Computed values

| Crystal | System | Functional | Highest spin magnetic moment among all atomic sites [μ_B] | Energy difference ΔE with respect to the unstrained lattice [meV atom⁻¹] | Mean in-plane stress (σxx + σyy)/2 (negative in compression) [N/m] |
|---|---|---|---|---|---|
| NiO8Cl2 | two-dimensional crystal, biaxial in-plane strain ε = +0.5% | PBEsol+U | 1.724 | 0.159 | 0.282 |